When SrCd2Sb2 [P-3m1] is calculated with r2SCAN+rVV10, the mean electron mass is 0.14 electron masses.
When Ga4Al2O9 [P-3c1] is calculated with r2SCAN, the mean electron mass is 0.32 electron masses.
We ran r2SCAN+rVV10 on Cs2NiO2 [I4/mmm] and found that its mean electron mass is 44.24 electron masses.
We ran r2SCAN on monoclinic I4PbSn [P2/m] and found that its mean electron mass is 0.38 electron masses.
When CaMnZnAs2 [P3m1] is calculated with r2SCAN, the mean electron mass is 0.76 electron masses.
We ran r2SCAN+U+rVV10 on tetragonal Br2Mn [I-42d] and found that its mean electron mass is 0.48 electron masses.
We ran r2SCAN on orthorhombic AsO4Tl3 [Imm2] and found that its mean electron mass is 0.42 electron masses.
When KAu [Fm-3m] is calculated with r2SCAN, the mean electron mass is 0.36 electron masses.
When trigonal In2MgS4 [P-3m1] is calculated with r2SCAN+rVV10, the mean electron mass is 0.21 electron masses.
We ran r2SCAN on NaBiS2 [Fd-3m] and found that its mean electron mass is 0.36 electron masses.
We ran r2SCAN+rVV10 on LiMnBi [P4/nmm] and found that its mean electron mass is 0.70 electron masses.
We ran r2SCAN on orthorhombic CsCu2I3 [Cmcm] and found that its mean electron mass is 0.30 electron masses.
When orthorhombic AgNbO3 [Ima2] is calculated with r2SCAN, the mean electron mass is 0.80 electron masses.
When trigonal Au3CsSe2 [P-3m1] is calculated with r2SCAN+rVV10, the mean electron mass is 0.35 electron masses.
We ran r2SCAN+rVV10 on hexagonal ordered Ge0.5Si0.5As [P6_3/mmc] and found that its mean electron mass is 0.28 electron masses.
We ran r2SCAN+rVV10 on orthorhombic BiBr2O2Sc [Pmma] and found that its mean electron mass is 0.77 electron masses.
When ZnSnTa2O8 [P2] is calculated with r2SCAN, the mean electron mass is 1.53 electron masses.
We ran r2SCAN on ZrO2 [P42/nmc] and found that its mean electron mass is 0.89 electron masses.
We ran r2SCAN+D4 on trigonal ordered GeTe0.25Se0.75 [P3m1] and found that its mean electron mass is 0.32 electron masses.
We ran r2SCAN+D4 on hexagonal I3Sc [P6_3/mmc] and found that its mean electron mass is 1.04 electron masses.
We ran r2SCAN+rVV10 on thorutite (O6ThTi2) and found that its mean electron mass is 2.21 electron masses.
We ran r2SCAN+rVV10 on alpha-BiI and found that its mean electron mass is 0.23 electron masses.
When SrCaS2 [R-3m] is calculated with r2SCAN, the mean electron mass is 0.43 electron masses.
We ran r2SCAN+D4 on monoclinic Ge2I4Te3 [C2/m] and found that its mean electron mass is 0.38 electron masses.